DFT results

At the r2SCAN meta-GGA level, In2Al3As4Sb (space group Cm) shows a conduction-band effective mass of 0.09 mₑ.

According to DFT (PBEsol), Al4As3P (space group P-43m) has a conduction-band effective mass of 0.30 mₑ.

According to r2SCAN meta-GGA, Cs3P2Br4Cl5 (space group P1) (remark: doubtful) has a conduction-band effective mass of 0.61 mₑ.

At the DFT (PBE) level, titanium orthosilicate (space group I41md) shows a conduction-band effective mass of 1.98 mₑ.

At the DFT (PBEsol) level, Li9Bi2Sb (space group Immm) (remark: doubtful) shows a conduction-band effective mass of 0.36 mₑ.

At the DFT (PBE) level, LiSrAlIn2P4 (space group P-42m) shows a conduction-band effective mass of 0.10 mₑ.

At the DFT (PBE) level, Al5InP5As (space group R3) shows a conduction-band effective mass of 0.34 mₑ.

At the GLLB-SC level, a sheet of InGaSe2 (space group Cm) (2 layers) shows a conduction-band effective mass of 0.17 mₑ.

At the PBE+D3(BJ) level, BiSbBr6 (space group C2) shows a conduction-band effective mass of 0.61 mₑ.

At the GLLB-SC level, a freestanding sheet of alpha-molybdenum trioxide (thickness 1 layer) shows a conduction-band effective mass of 0.67 mₑ.

At the DFT-LDA level, rubidium cadmium chloride (space group Pm-3m) shows a conduction-band effective mass of 0.24 mₑ.

At the r2SCAN meta-GGA level, Y2In2AlGa3O12 (space group R3) shows a conduction-band effective mass of 0.32 mₑ.

At the DFT (PBEsol) level, Zn8S4Se3Te (space group Pm) shows a conduction-band effective mass of 0.12 mₑ.

At the GLLB-SC level, SnPtS4 (space group C2/m) shows a conduction-band effective mass of 0.42 mₑ.

According to rev-vdW-DF2, a freestanding sheet of 2H-molybdenum ditelluride (2L) (remark: doubtful) has a conduction-band effective mass of 0.59 mₑ.

According to r2SCAN meta-GGA, Zn6P3I2Br (space group P31m) has a conduction-band effective mass of 0.24 mₑ.

At the GLLB-SC level, BPC2 (space group P2221) shows a conduction-band effective mass of 0.41 mₑ.

At the DFT (PBEsol) level, SnSiGeO6 (space group P1) shows a conduction-band effective mass of 0.46 mₑ.

According to PBE+D3(BJ), a freestanding sheet of W2Se3S (space group Cm) (thickness 1 layer) (remark: doubtful) has a conduction-band effective mass of 0.48 mₑ.

According to RPBE, LaLuO2Cl2 (space group Imma) has a conduction-band effective mass of 2.63 mₑ.

At the r2SCAN meta-GGA level, In2Ga6P6SbAs (space group P1) shows a conduction-band effective mass of 0.10 mₑ.

According to rev-vdW-DF2, a freestanding sheet of B2CSe (space group R3m) (3L) (remark: doubtful: the gap is so narrow that the bands may be inverted) has a conduction-band effective mass of 1.00 mₑ.

According to DFT-LDA, ZnIn2Te4 (space group I-4) has a conduction-band effective mass of 0.08 mₑ.

According to DFT-LDA, a freestanding sheet of Sb6STe8 (space group C2/m) (2L) has a conduction-band effective mass of 0.09 mₑ.